Relaxed structures from a DFT study of Ti on Hf's site next to interstitial H in HfSiO4 (I41/amd)

They can include metastable forms and reference structures, such as a clean host or a free molecule. Learned potentials proposed many of the starting structures, and made any amorphous part.

A periodic cell (HHf29O120Si30Ti, charge +1), relaxed in HSE06:
181
Lattice="9.8859 3.2953 8.9375 3.2953 -9.8859 -8.9375 -3.2953 9.8859 -8.9375" pbc="T T T"
O -0.001 1.221 -15.972
Si 0 0.005 -14.896
O 1.215 -3.298 -14.482
O 1.211 0.002 -13.815
Hf 3.293 -0.018 -13.394
Si 0.002 3.3 -13.407
O 3.299 -2.096 -12.958
O 3.293 2.066 -12.99
O 0.001 2.084 -12.336
O 0.009 4.51 -12.329
Si 3.322 -3.304 -11.869
Hf -0.001 0.002 -11.917
Si 3.296 3.279 -11.916
O 2.082 -0.038 -11.492
O 4.512 -0.046 -11.488
O -2.084 6.593 -11.507
O 2.099 -3.314 -10.78
O 4.519 -3.308 -10.779
O 2.087 3.27 -10.835
O 4.506 3.274 -10.837
Si 3.291 -6.528 -10.422
Si 3.294 -0.083 -10.416
Hf 0.007 3.296 -10.426
Hf 6.591 3.298 -10.426
O 6.615 -1.229 -10.016
O -0.007 1.208 -10.018
O 6.581 1.208 -10.011
O 0.001 5.378 -10.015
O 3.278 -5.28 -9.358
O 3.285 -1.331 -9.354
O 3.289 5.363 -9.354
O 3.295 -7.738 -9.34
O 3.301 1.134 -9.336
Hf 3.295 -9.866 -8.939
Ti 3.084 -3.338 -8.942
Si 6.609 -0.005 -8.946
Hf 3.296 3.271 -8.942
Si -0.001 6.591 -8.937
O 1.244 -3.303 -8.521
O 1.214 3.286 -8.522
O 5.377 3.288 -8.528
O 7.803 3.299 -8.525
O 5.327 -3.055 -8.411
H 5.154 -2.09 -8.377
O 5.37 -6.58 -7.863
O 5.374 -0.137 -7.889
O 1.203 -0.006 -7.864
O 7.803 0.018 -7.857
O -1.213 6.588 -7.859
O 1.211 6.59 -7.859
Si 6.589 3.293 -7.451
Hf 3.292 6.58 -7.456
Hf 3.291 -6.579 -7.445
Si 6.674 -3.288 -7.393
Hf 3.265 -0.012 -7.445
Si 0.003 3.297 -7.443
O 3.274 -4.474 -7.106
O 3.24 -2.096 -7.078
O 3.301 2.071 -7.038
O 9.89 2.091 -7.039
O 3.293 4.496 -7.041
O 6.572 -4.523 -6.388
O -0.001 2.084 -6.37
O 6.572 2.07 -6.385
O 0.003 4.508 -6.363
O 6.593 4.502 -6.372
O -0.003 8.667 -6.359
O 6.671 -2.079 -6.342
Hf 6.589 -6.615 -5.957
Si 3.286 -3.293 -5.986
Si 3.295 3.287 -5.961
Hf 6.593 6.587 -5.965
Hf 6.599 0.007 -5.943
Hf 0 6.587 -5.945
O 4.506 -6.573 -5.551
O 4.504 -0.02 -5.559
O 4.513 6.584 -5.555
O 8.678 6.607 -5.551
O 2.08 -0.001 -5.546
O 8.674 0.012 -5.54
O 2.083 6.584 -5.548
O 2.086 -3.307 -4.894
O 4.512 -3.29 -4.922
O 8.67 -3.311 -4.877
O 2.084 3.288 -4.88
O 4.507 3.291 -4.883
O 8.671 3.289 -4.885
O 2.085 9.882 -4.879
Si 3.296 -0.004 -4.472
Si 9.89 0.001 -4.47
Hf -0.001 3.303 -4.463
Hf 6.588 3.299 -4.468
Si 3.301 6.585 -4.487
Hf 6.589 -3.303 -4.442
O 6.589 -5.391 -4.054
O -0.003 1.223 -4.052
O 6.58 1.212 -4.055
O 6.604 5.38 -4.061
O 6.596 7.806 -4.061
O 6.581 -1.213 -4.047
O 0.005 5.38 -4.026
O 9.884 -5.381 -3.39
O 3.294 -1.215 -3.394
O 9.884 -1.21 -3.391
O 3.3 1.21 -3.397
O 9.896 1.207 -3.386
O 3.306 5.379 -3.399
O 3.303 7.796 -3.404
Hf 3.29 -3.295 -2.984
Hf 9.886 -3.3 -2.978
Si -0.001 0.01 -2.977
Si 6.577 0.001 -2.975
Hf 3.29 3.286 -2.983
Si 6.608 6.594 -2.988
Hf 3.295 9.891 -2.987
O 5.376 -3.302 -2.572
O 7.798 -3.299 -2.562
O 11.965 -3.267 -2.559
O 1.212 3.328 -2.556
O 5.371 3.309 -2.562
O 7.799 3.288 -2.567
O 5.376 9.891 -2.565
O 1.21 0.02 -1.899
O 5.372 0.003 -1.895
O 7.794 0.001 -1.903
O 5.391 6.59 -1.915
O 7.811 6.594 -1.902
Hf 3.322 6.589 -1.557
Si 6.585 -3.306 -1.486
Hf 3.291 0 -1.485
Hf 9.86 -0.001 -1.512
Si 6.587 3.296 -1.489
Si 6.59 9.894 -1.489
O 9.884 -4.504 -1.08
O 3.292 -2.083 -1.078
O 9.885 -2.075 -1.074
O 3.295 2.1 -1.083
O 9.884 2.072 -1.07
O 3.26 4.545 -1.047
O 6.586 -2.09 -0.414
O 6.587 2.082 -0.413
O 6.59 4.511 -0.414
O 6.584 8.679 -0.413
O 6.593 11.11 -0.415
Si 9.883 -3.293 -0.003
Hf 6.584 -0.003 0.006
Si 3.288 3.305 0.001
Si 9.875 3.293 -0.002
Hf 6.608 6.592 -0.003
O 2.082 0.004 0.415
O 4.506 -0.006 0.419
O 8.699 0.001 0.402
O 4.482 6.563 0.386
O 8.675 6.597 0.418
O 8.672 -3.3 1.072
O 11.098 -3.285 1.072
O 4.502 3.294 1.076
O 8.667 3.297 1.078
Si 3.292 -0.009 1.495
Si 9.886 0.001 1.499
Hf 6.586 3.294 1.489
Hf 6.598 9.896 1.488
O 6.596 -1.216 1.901
O 6.594 1.208 1.901
O 6.581 5.382 1.9
O 6.572 7.802 1.901
O 9.894 -1.214 2.559
O 3.292 1.205 2.569
O 9.897 1.216 2.561
Si 6.591 -0.004 2.979
Hf 9.877 3.304 2.983
Si 6.588 6.591 2.982
O 5.374 3.291 3.393
O 7.799 3.296 3.393
O 7.806 -0.001 4.053
O 7.801 6.595 4.057
Hf 9.889 0.004 4.473
Si 6.587 3.294 4.469
O 9.885 2.09 4.885
O 6.59 2.081 5.547
O 8.675 3.31 7.04

A periodic cell (HHf29O120Si30Ti, net moment 1 μB), relaxed in HSE06:
181
Lattice="9.8859 3.2953 8.9375 3.2953 -9.8859 -8.9375 -3.2953 9.8859 -8.9375" pbc="T T T"
O -0.002 1.22 -15.974
Si 0 0.01 -14.897
O 1.216 -3.299 -14.479
O 1.212 0.003 -13.818
Hf 3.292 -0.015 -13.393
Si 0.002 3.297 -13.412
O 3.31 -2.094 -12.973
O 3.298 2.075 -12.992
O 0.001 2.084 -12.334
O 0.006 4.508 -12.331
Si 3.32 -3.304 -11.881
Hf 0.002 -0.001 -11.915
Si 3.298 3.289 -11.918
O 2.086 -0.009 -11.499
O 4.512 -0.015 -11.498
O -2.084 6.59 -11.503
O 2.088 -3.312 -10.83
O 4.539 -3.307 -10.816
O 2.087 3.29 -10.841
O 4.51 3.292 -10.843
Si 3.291 -6.582 -10.423
Si 3.298 -0.031 -10.415
Hf 0.009 3.297 -10.431
Hf 6.593 3.3 -10.428
O 6.616 -1.223 -10.016
O -0.005 1.217 -10.014
O 6.584 1.211 -10.012
O 0 5.378 -10.015
O 3.295 -7.81 -9.361
O 3.302 1.201 -9.353
O 3.291 5.371 -9.351
O 3.28 -5.388 -9.344
O 3.3 -1.231 -9.337
Ti 3.155 -3.336 -8.951
Hf 3.296 -9.877 -8.934
Si 6.614 0 -8.945
Hf 3.297 3.282 -8.938
Si 0 6.591 -8.938
O 1.17 -3.308 -8.534
O 1.214 3.293 -8.523
O 5.379 3.293 -8.527
O 7.803 3.292 -8.524
O 5.36 -3.05 -8.416
H 5.152 -2.094 -8.375
O 5.379 -6.598 -7.858
O 5.389 -0.111 -7.878
O 1.197 0.007 -7.859
O 7.812 0.016 -7.859
O -1.212 6.588 -7.861
O 1.211 6.589 -7.86
Hf 3.29 -6.561 -7.469
Hf 3.268 -0.025 -7.463
Si 6.59 3.295 -7.45
Hf 3.293 6.585 -7.454
Si 6.688 -3.282 -7.392
Si 0.004 3.296 -7.444
O 3.285 -4.504 -7.048
O 3.266 -2.069 -7.027
O 3.303 2.073 -7.039
O 9.891 2.087 -7.032
O 3.296 4.501 -7.035
O 6.577 -4.518 -6.389
O -0.002 2.084 -6.37
O 6.579 2.074 -6.382
O 0.003 4.509 -6.368
O 6.589 4.502 -6.371
O -0.003 8.667 -6.365
O 6.678 -2.075 -6.338
Hf 6.584 -6.613 -5.958
Si 3.29 -3.294 -5.978
Si 3.298 3.285 -5.963
Hf 6.598 6.593 -5.966
Hf 6.6 0.012 -5.941
Hf 0.002 6.586 -5.943
O 4.514 -0.003 -5.551
O 4.515 6.586 -5.555
O 4.511 -6.585 -5.545
O 2.079 0.005 -5.542
O 8.678 0.011 -5.538
O 2.087 6.584 -5.548
O 8.673 6.597 -5.546
O 2.087 -3.302 -4.881
O 4.514 -3.289 -4.9
O 8.671 -3.312 -4.879
O 2.086 3.289 -4.883
O 4.509 3.288 -4.883
O 8.671 3.294 -4.884
O 2.081 9.882 -4.878
Si 3.3 -0.002 -4.476
Si 9.892 0.002 -4.461
Hf 0 3.298 -4.463
Hf 6.59 3.301 -4.468
Si 3.305 6.586 -4.486
Hf 6.586 -3.298 -4.44
O 6.59 -5.383 -4.058
O -0.003 1.212 -4.055
O 6.591 1.216 -4.052
O 6.6 5.379 -4.059
O 6.597 7.805 -4.057
O 6.589 -1.209 -4.043
O 0.016 5.377 -4.041
O 9.886 -5.379 -3.392
O 3.299 -1.211 -3.395
O 9.884 -1.215 -3.394
O 3.3 1.211 -3.396
O 9.896 1.214 -3.388
O 3.314 5.377 -3.403
O 3.31 7.798 -3.407
Hf 3.29 -3.295 -2.989
Hf 9.89 -3.293 -2.978
Si 0.001 0 -2.978
Si 6.593 0.005 -2.97
Hf 3.286 3.285 -2.985
Si 6.606 6.592 -2.986
Hf 3.293 9.893 -2.989
O 5.376 -3.299 -2.566
O 7.797 -3.301 -2.563
O 11.968 -3.301 -2.572
O 1.211 3.295 -2.567
O 5.369 3.309 -2.561
O 7.797 3.297 -2.568
O 5.376 9.889 -2.565
O 1.215 0.001 -1.904
O 5.376 0.007 -1.9
O 7.805 0.004 -1.898
O 5.389 6.589 -1.915
O 7.811 6.593 -1.902
Hf 3.313 6.592 -1.556
Si 6.586 -3.3 -1.485
Hf 3.294 0 -1.488
Hf 9.901 -0.001 -1.475
Si 6.586 3.299 -1.49
Si 6.59 9.888 -1.49
O 9.886 -4.511 -1.077
O 3.294 -2.082 -1.077
O 9.873 -2.09 -1.083
O 3.297 2.099 -1.084
O 9.873 2.088 -1.077
O 3.259 4.544 -1.047
O 6.583 -2.086 -0.414
O 6.583 2.087 -0.413
O 6.592 4.513 -0.415
O 6.586 8.672 -0.415
O 6.594 11.099 -0.412
Si 9.881 -3.297 -0.003
Hf 6.587 0.001 0
Si 3.29 3.304 0
Si 9.875 3.298 -0.001
Hf 6.611 6.591 -0.004
O 2.084 -0.001 0.415
O 4.503 -0.003 0.415
O 8.648 0.002 0.425
O 4.499 6.562 0.391
O 8.676 6.596 0.417
O 8.667 -3.298 1.07
O 11.087 -3.302 1.078
O 4.506 3.299 1.072
O 8.664 3.299 1.076
Si 3.293 -0.008 1.493
Si 9.87 -0.001 1.49
Hf 6.587 3.293 1.49
Hf 6.6 9.894 1.493
O 6.583 -1.217 1.906
O 6.579 1.213 1.906
O 6.585 5.381 1.901
O 6.574 7.802 1.902
O 9.872 -1.212 2.571
O 3.297 1.204 2.569
O 9.878 1.212 2.569
Si 6.586 -0.002 2.978
Hf 9.883 3.295 2.982
Si 6.589 6.591 2.982
O 5.373 3.297 3.393
O 7.799 3.296 3.393
O 7.798 0.002 4.055
O 7.803 6.596 4.053
Hf 9.889 0.002 4.465
Si 6.587 3.297 4.468
O 9.886 2.083 4.884
O 6.587 2.083 5.544
O 8.673 3.29 7.034

A periodic cell (HHf29O120Si30Ti, charge -2, net moment 1 μB), relaxed in HSE06:
181
Lattice="9.8859 3.2953 8.9375 3.2953 -9.8859 -8.9375 -3.2953 9.8859 -8.9375" pbc="T T T"
O 0.003 1.225 -15.98
Si 0 0.017 -14.903
O 1.206 -3.294 -14.488
O 1.213 0.007 -13.828
Hf 3.303 0.002 -13.411
Si -0.009 3.296 -13.407
O 3.272 -2.083 -13.018
O 3.287 2.084 -12.987
O 0.004 2.076 -12.335
O -0.024 4.488 -12.308
Si 3.281 -3.295 -11.929
Hf 0.005 0.002 -11.919
Si 3.285 3.289 -11.902
O 2.086 0.003 -11.517
O 4.511 0 -11.522
O -2.08 6.585 -11.508
O 2.066 -3.295 -10.871
O 4.513 -3.297 -10.918
O 2.072 3.292 -10.828
O 4.504 3.288 -10.833
Si 3.296 -6.577 -10.432
Si 3.301 -0.016 -10.435
Hf -0.033 3.299 -10.423
Hf 6.586 3.29 -10.426
O 6.618 -1.188 -10.04
O -0.012 1.217 -10.018
O 6.583 1.223 -10.006
O -0.012 5.372 -9.998
O 3.296 -7.81 -9.374
O 3.29 -5.383 -9.363
O 3.293 -1.211 -9.365
O 3.299 1.214 -9.372
O 3.311 5.369 -9.328
Ti 3.264 -3.296 -8.974
Hf 3.298 -9.87 -8.935
Si 6.596 -0.001 -8.941
Hf 3.282 3.274 -8.927
Si -0.002 6.592 -8.936
O 5.363 -3.295 -8.7
O 1.191 -3.296 -8.57
O 1.188 3.288 -8.522
O 5.375 3.295 -8.519
O 7.801 3.296 -8.521
O 5.387 -6.568 -7.858
O 1.195 0.027 -7.864
O 5.389 -0.027 -7.86
O 7.812 0.025 -7.869
O -1.215 6.594 -7.858
O 1.213 6.59 -7.862
Hf 3.285 -6.53 -7.477
Hf 3.287 -0.064 -7.482
Si -0.034 3.292 -7.455
Si 6.366 -3.296 -7.399
Si 6.587 3.29 -7.445
Hf 3.296 6.584 -7.437
O 3.16 -4.547 -7.041
O 3.162 -2.046 -7.043
O 3.296 2.068 -7.044
O 9.886 2.092 -7.036
O 3.287 4.496 -7.027
H 4.929 -3.298 -6.711
O -0.021 2.083 -6.372
O 6.589 2.079 -6.37
O -0.01 4.508 -6.383
O 6.582 4.503 -6.367
O 0.006 8.676 -6.38
O 6.699 -4.534 -6.338
O 6.698 -2.059 -6.337
Hf 6.589 -6.567 -5.95
Si 3.479 -3.296 -6.031
Hf 0.01 -0.002 -5.961
Hf 6.593 -0.026 -5.952
Si 3.292 3.273 -5.964
Hf -0.006 6.59 -5.96
Hf 6.595 6.591 -5.956
O 4.505 6.586 -5.55
O 4.504 -6.558 -5.538
O 2.073 0.029 -5.534
O 4.51 -0.032 -5.54
O 8.675 0.019 -5.541
O 2.08 6.586 -5.545
O 8.657 6.56 -5.53
O 2.166 -3.296 -4.909
O 2.077 3.28 -4.892
O 4.506 3.279 -4.888
O 8.672 3.302 -4.887
O 2.098 9.892 -4.888
O 8.694 -3.296 -4.842
O 4.508 -3.296 -4.716
Si 3.293 -0.001 -4.472
Si 9.886 0.006 -4.464
Hf -0.004 3.297 -4.475
Hf 6.587 3.291 -4.469
Si 3.294 6.586 -4.467
Hf 6.605 -3.296 -4.447
O -0.01 1.211 -4.054
O -0.025 5.379 -4.08
O 6.586 7.801 -4.053
O 6.594 -5.378 -4.027
O 6.605 -1.214 -4.026
O 6.595 1.213 -4.045
O 6.563 5.376 -4.046
O 9.889 -5.382 -3.391
O 3.282 -1.194 -3.373
O 9.886 -1.211 -3.396
O 3.308 1.217 -3.396
O 9.886 1.222 -3.398
O 3.302 5.362 -3.414
O 3.304 7.811 -3.415
Hf 3.298 -3.297 -2.993
Hf 9.892 -3.292 -2.978
Si 0.001 -0.003 -2.98
Si 6.602 0.005 -2.964
Hf 3.291 3.297 -2.98
Si 6.572 6.591 -2.969
Hf 3.316 9.877 -2.986
O 11.97 -3.3 -2.579
O 1.209 3.294 -2.582
O 5.379 3.282 -2.568
O 7.801 3.306 -2.565
O 5.388 9.9 -2.57
O 5.384 -3.298 -2.508
O 7.812 -3.303 -2.545
O 1.212 0.006 -1.904
O 5.386 0.003 -1.893
O 7.812 0.007 -1.887
O 5.362 6.597 -1.888
O 7.784 6.582 -1.899
Si 6.603 -3.303 -1.464
Hf 3.299 -0.002 -1.492
Hf 9.921 0.001 -1.467
Si 6.588 3.299 -1.488
Hf 3.251 6.59 -1.465
Si 6.591 9.889 -1.493
O 9.883 -4.516 -1.075
O 3.29 -2.075 -1.061
O 9.877 -2.095 -1.079
O 3.284 2.072 -1.071
O 9.873 2.094 -1.082
O 3.318 4.481 -1.1
O 6.61 -2.086 -0.392
O 6.597 2.085 -0.414
O 6.569 4.509 -0.409
O 6.581 8.679 -0.41
O 6.605 11.104 -0.417
Si 9.88 -3.303 0
Hf 6.606 0 0.008
Si 3.299 3.293 -0.001
Si 9.875 3.302 -0.003
Hf 6.482 6.594 0.024
O 2.086 0.004 0.415
O 4.515 0.004 0.417
O 8.668 -0.001 0.437
O 8.632 6.586 0.419
O 4.415 6.59 0.462
O 8.67 -3.298 1.079
O 11.085 -3.324 1.077
O 4.514 3.268 1.071
O 8.662 3.296 1.073
Si 3.301 0.008 1.489
Si 9.918 -0.001 1.478
Hf 6.583 3.295 1.493
Hf 6.585 9.893 1.491
O 6.595 -1.215 1.912
O 6.601 1.212 1.904
O 6.566 5.376 1.915
O 6.566 7.808 1.913
O 9.907 -1.215 2.562
O 3.297 1.216 2.567
O 9.908 1.213 2.56
Si 6.617 0.001 2.985
Si 6.575 6.592 2.985
O 5.383 3.278 3.399
O 7.807 3.294 3.395
O 7.834 0.006 4.05
O 7.806 6.591 4.043
Hf 9.975 -0.002 4.442
Si 6.596 3.291 4.472
O 9.901 2.082 4.879
O 6.596 2.082 5.549
O 8.672 3.286 7.032

A periodic cell (HHf29O120Si30Ti, charge +1), relaxed in DD-r2SCAN (26.9% exact exchange):
181
Lattice="9.8282 3.2761 8.9057 3.2761 -9.8282 -8.9057 -3.2761 9.8282 -8.9057" pbc="T T T"
O -0.001 1.217 -15.911
Si 0.001 0.006 -14.843
O 1.209 -3.278 -14.427
O 1.206 0.003 -13.77
Si 0.002 3.282 -13.359
Hf 3.274 -0.016 -13.347
O 3.28 -2.081 -12.908
O 3.274 2.053 -12.94
O 0.001 2.071 -12.296
O 0.009 4.486 -12.288
Hf -0.001 0.004 -11.874
Si 3.277 3.261 -11.874
Si 3.302 -3.283 -11.828
O -2.071 6.556 -11.462
O 2.069 -0.037 -11.446
O 4.488 -0.044 -11.443
O 2.073 3.252 -10.801
O 4.482 3.256 -10.803
O 2.086 -3.293 -10.745
O 4.493 -3.286 -10.744
Si 3.273 -6.489 -10.385
Si 3.276 -0.082 -10.378
Hf 0.007 3.278 -10.389
Hf 6.553 3.281 -10.389
O 6.573 -1.222 -9.974
O -0.007 1.204 -9.978
O 6.543 1.204 -9.972
O 0.002 5.347 -9.975
O 3.276 -7.693 -9.31
O 3.261 -5.246 -9.329
O 3.269 -1.325 -9.325
O 3.282 1.13 -9.306
O 3.27 5.33 -9.325
Hf 3.276 -9.806 -8.908
Ti 3.073 -3.317 -8.913
Si 6.57 -0.002 -8.914
Hf 3.277 3.252 -8.911
Si 0 6.554 -8.905
O 1.242 -3.282 -8.488
O 1.209 3.268 -8.488
O 5.344 3.271 -8.494
O 7.759 3.282 -8.491
O 5.288 -3.039 -8.381
H 5.118 -2.079 -8.355
O 5.341 -0.13 -7.864
O 5.337 -6.543 -7.838
O 1.199 -0.005 -7.84
O 7.759 0.02 -7.832
O -1.207 6.551 -7.835
O 1.205 6.553 -7.835
Hf 3.273 -6.539 -7.418
Si 6.629 -3.269 -7.369
Hf 3.247 -0.009 -7.417
Si 0.003 3.279 -7.417
Si 6.55 3.275 -7.425
Hf 3.273 6.543 -7.429
O 3.258 -4.448 -7.077
O 3.223 -2.079 -7.047
O 3.282 2.059 -7.009
O 9.833 2.079 -7.01
O 3.274 4.473 -7.012
O 6.531 -4.497 -6.37
O -0.001 2.071 -6.352
O 6.533 2.059 -6.366
O 6.555 4.479 -6.354
O 6.627 -2.064 -6.326
O 0.003 4.485 -6.344
O -0.003 8.616 -6.341
Si 3.268 -3.272 -5.965
Hf 6.551 -6.576 -5.936
Hf 6.56 0.009 -5.923
Si 3.276 3.27 -5.94
Hf 0.001 6.549 -5.924
Hf 6.555 6.55 -5.944
O 4.481 -6.534 -5.527
O 2.066 0.002 -5.522
O 4.48 -0.018 -5.535
O 8.622 0.013 -5.516
O 2.07 6.547 -5.524
O 4.489 6.547 -5.53
O 8.626 6.571 -5.527
O 2.073 -3.287 -4.88
O 4.488 -3.269 -4.907
O 8.617 -3.29 -4.865
O 2.07 3.27 -4.867
O 4.482 3.274 -4.87
O 8.619 3.271 -4.871
O 2.071 9.826 -4.865
Si 3.277 -0.003 -4.456
Si 9.832 0.002 -4.454
Hf 6.55 3.281 -4.452
Si 3.282 6.549 -4.47
Hf 6.55 -3.282 -4.427
Hf -0.001 3.284 -4.447
O 6.551 -5.357 -4.035
O 6.544 -1.206 -4.029
O -0.003 1.219 -4.034
O 6.542 1.208 -4.037
O 0.006 5.349 -4.008
O 6.566 5.348 -4.042
O 6.558 7.764 -4.043
O 9.826 -5.346 -3.382
O 3.274 -1.208 -3.386
O 9.827 -1.204 -3.384
O 3.281 1.207 -3.389
O 9.84 1.203 -3.377
O 3.286 5.347 -3.391
O 3.283 7.754 -3.396
Hf 3.271 -3.275 -2.974
Hf 9.828 -3.279 -2.968
Si -0.001 0.012 -2.967
Si 6.54 0.003 -2.965
Hf 3.271 3.268 -2.973
Si 6.569 6.557 -2.977
Hf 3.276 9.835 -2.976
O 5.343 -3.281 -2.559
O 7.755 3.27 -2.554
O 5.343 9.834 -2.552
O 7.755 -3.279 -2.549
O 11.894 -3.246 -2.545
O 1.207 3.31 -2.543
O 5.338 3.292 -2.548
O 1.205 0.022 -1.896
O 5.339 0.004 -1.892
O 7.751 0.002 -1.901
O 5.358 6.553 -1.912
O 7.767 6.558 -1.898
Hf 3.303 6.552 -1.551
Si 6.547 -3.285 -1.481
Hf 3.273 0.002 -1.48
Hf 9.804 0.001 -1.506
Si 6.549 3.278 -1.483
Si 6.552 9.838 -1.483
O 9.827 -4.478 -1.072
O 3.273 -2.068 -1.07
O 9.828 -2.06 -1.066
O 3.277 2.087 -1.076
O 9.827 2.06 -1.062
O 3.239 4.521 -1.038
O 6.549 -2.075 -0.417
O 6.549 2.07 -0.415
O 6.552 4.488 -0.416
O 6.545 8.628 -0.416
O 6.555 11.048 -0.418
Si 9.826 -3.272 -0.003
Hf 6.548 -0.002 0.005
Si 3.269 3.286 0.001
Si 9.818 3.275 -0.002
Hf 6.568 6.555 -0.003
O 2.069 0.006 0.418
O 4.482 -0.005 0.421
O 8.648 0.003 0.405
O 4.453 6.527 0.388
O 8.622 6.56 0.421
O 8.62 -3.279 1.065
O 11.035 -3.264 1.064
O 4.477 3.276 1.068
O 8.615 3.279 1.07
Si 3.274 -0.007 1.49
Si 9.831 0.003 1.492
Hf 6.548 3.276 1.484
Hf 6.559 9.84 1.483
O 6.559 -1.21 1.898
O 6.556 1.204 1.898
O 6.541 5.35 1.897
O 6.531 7.76 1.898
O 9.837 -1.207 2.545
O 9.841 1.212 2.547
O 3.273 1.201 2.555
Si 6.553 -0.003 2.968
Hf 9.82 3.285 2.972
Si 6.549 6.554 2.971
O 5.341 3.274 3.385
O 7.755 3.279 3.385
O 7.763 0.001 4.035
O 7.757 6.558 4.038
Hf 9.832 0.005 4.456
Si 6.549 3.277 4.453
O 9.828 2.078 4.872
O 6.552 2.069 5.523
O 8.622 3.292 7.011

A periodic cell (HHf29O120Si30Ti, net moment 1 μB), relaxed in DD-r2SCAN (26.9% exact exchange):
181
Lattice="9.8282 3.2761 8.9057 3.2761 -9.8282 -8.9057 -3.2761 9.8282 -8.9057" pbc="T T T"
O -0.002 1.215 -15.913
Si 0 0.011 -14.843
O 1.21 -3.28 -14.423
O 1.207 0.004 -13.772
Si 0.002 3.278 -13.363
Hf 3.273 -0.014 -13.345
O 3.29 -2.08 -12.924
O 3.278 2.061 -12.941
O 0.001 2.071 -12.293
O 0.006 4.484 -12.291
Hf 0.001 -0.001 -11.872
Si 3.279 3.27 -11.875
Si 3.299 -3.285 -11.839
O 2.072 -0.01 -11.453
O 4.488 -0.014 -11.452
O -2.07 6.552 -11.457
O 2.072 -3.292 -10.797
O 4.511 -3.286 -10.78
O 2.073 3.271 -10.806
O 4.486 3.273 -10.808
Si 3.272 -6.543 -10.386
Si 3.279 -0.032 -10.377
Hf 0.009 3.278 -10.393
Hf 6.554 3.281 -10.391
O 6.575 -1.217 -9.974
O -0.005 1.212 -9.973
O 6.546 1.207 -9.972
O 0 5.346 -9.974
O 3.275 -7.766 -9.331
O 3.264 -5.354 -9.315
O 3.285 -1.227 -9.307
O 3.283 1.195 -9.323
O 3.272 5.339 -9.321
Hf 3.277 -9.819 -8.902
Ti 3.142 -3.316 -8.921
Si 6.575 0.002 -8.912
Hf 3.278 3.263 -8.906
Si 0 6.552 -8.905
O 1.166 -3.288 -8.499
O 1.208 3.274 -8.488
O 5.346 3.275 -8.492
O 7.759 3.273 -8.489
O 5.325 -3.035 -8.386
H 5.116 -2.085 -8.351
O 5.356 -0.104 -7.853
O 5.346 -6.562 -7.833
O 1.193 0.007 -7.835
O 7.768 0.017 -7.835
O -1.207 6.549 -7.836
O 1.206 6.551 -7.836
Hf 3.27 -6.523 -7.441
Si 6.645 -3.264 -7.367
Hf 3.25 -0.023 -7.435
Si 0.004 3.277 -7.417
Si 6.551 3.277 -7.423
Hf 3.274 6.547 -7.426
O 3.268 -4.479 -7.018
O 3.25 -2.054 -6.996
O 3.284 2.06 -7.01
O 9.833 2.074 -7.002
O 3.277 4.477 -7.006
O 6.536 -4.494 -6.371
O -0.003 2.07 -6.351
O 6.541 2.062 -6.362
O 6.55 4.479 -6.351
O 6.636 -2.061 -6.322
O 0.003 4.484 -6.349
O -0.003 8.615 -6.346
Si 3.272 -3.275 -5.956
Hf 6.545 -6.574 -5.937
Hf 6.56 0.012 -5.92
Si 3.279 3.266 -5.941
Hf 0.002 6.548 -5.922
Hf 6.559 6.555 -5.944
O 4.487 -6.547 -5.521
O 2.066 0.007 -5.518
O 4.489 -0.002 -5.526
O 8.626 0.012 -5.514
O 2.073 6.546 -5.524
O 4.49 6.548 -5.53
O 8.62 6.559 -5.521
O 2.073 -3.283 -4.867
O 4.489 -3.269 -4.885
O 8.617 -3.292 -4.866
O 2.072 3.27 -4.87
O 4.484 3.27 -4.869
O 8.619 3.275 -4.871
O 2.067 9.824 -4.865
Si 3.28 -0.001 -4.459
Hf 6.552 3.282 -4.452
Si 3.285 6.548 -4.469
Hf 6.547 -3.278 -4.424
Si 9.834 0.002 -4.445
Hf 0 3.278 -4.447
O 6.552 -5.35 -4.039
O 6.551 -1.204 -4.025
O -0.003 1.207 -4.036
O 6.553 1.211 -4.033
O 0.016 5.344 -4.023
O 6.561 5.347 -4.04
O 6.558 7.762 -4.038
O 9.828 -5.345 -3.384
O 3.279 -1.206 -3.387
O 9.825 -1.21 -3.386
O 3.281 1.206 -3.388
O 9.837 1.209 -3.38
O 3.294 5.344 -3.393
O 3.29 7.755 -3.397
Hf 3.271 -3.275 -2.977
Hf 9.831 -3.273 -2.966
Si 0.001 0.001 -2.967
Si 6.555 0.005 -2.96
Hf 3.267 3.266 -2.974
Si 6.567 6.554 -2.975
Hf 3.274 9.836 -2.978
O 5.343 -3.279 -2.552
O 11.897 -3.28 -2.558
O 1.206 3.275 -2.554
O 7.753 3.278 -2.554
O 5.342 9.831 -2.551
O 7.753 -3.282 -2.55
O 5.336 3.291 -2.547
O 1.21 0.002 -1.901
O 5.343 0.007 -1.898
O 7.761 0.004 -1.895
O 5.356 6.551 -1.911
O 7.767 6.555 -1.899
Si 6.548 -3.281 -1.479
Hf 3.275 0 -1.483
Hf 9.843 0 -1.47
Si 6.548 3.28 -1.484
Hf 3.294 6.553 -1.549
Si 6.551 9.831 -1.484
O 9.828 -4.486 -1.069
O 3.275 -2.068 -1.069
O 9.815 -2.076 -1.074
O 3.279 2.085 -1.076
O 9.815 2.075 -1.069
O 3.237 4.519 -1.038
O 6.545 -2.071 -0.416
O 6.544 2.073 -0.415
O 6.553 4.489 -0.417
O 6.547 8.621 -0.417
O 6.555 11.037 -0.414
Si 9.823 -3.277 -0.002
Hf 6.549 0.001 0
Si 3.27 3.284 0.001
Si 9.817 3.279 -0.001
Hf 6.571 6.553 -0.004
O 2.07 0 0.417
O 4.479 -0.003 0.418
O 8.596 0.003 0.428
O 4.472 6.524 0.393
O 8.623 6.558 0.42
O 8.615 -3.279 1.063
O 11.024 -3.282 1.071
O 4.481 3.281 1.065
O 8.612 3.28 1.069
Si 3.274 -0.008 1.488
Si 9.813 0 1.485
Hf 6.548 3.275 1.485
Hf 6.561 9.837 1.489
O 6.545 -1.211 1.903
O 6.541 1.208 1.903
O 6.546 5.349 1.898
O 6.534 7.759 1.899
O 9.814 -1.206 2.558
O 3.278 1.199 2.556
O 9.821 1.207 2.557
Si 6.548 -0.002 2.968
Hf 9.825 3.277 2.972
Si 6.55 6.552 2.972
O 5.34 3.279 3.385
O 7.755 3.278 3.385
O 7.755 0.003 4.037
O 7.759 6.558 4.034
Hf 9.831 0.002 4.449
Si 6.548 3.278 4.452
O 9.829 2.069 4.871
O 6.549 2.07 5.52
O 8.62 3.271 7.005
